AgAlSiS4 (space group #82)
functional: r2SCAN
lattice constant a: 5.732 Å
lattice constant c: 9.427 Å
density: 3.123 g/cm³
mean distance to the nearest neighbour: 2.212 Å
shortest distance from Si to its first shell of neighbours: 2.134 Å
longest distance from Si to its first shell of neighbours: 2.134 Å

MgPtNiZn (space group #119)
functional: rSCAN
remark: doubtful: it includes the strain energy of another functional's geometry
energy of formation: -0.51 eV/atom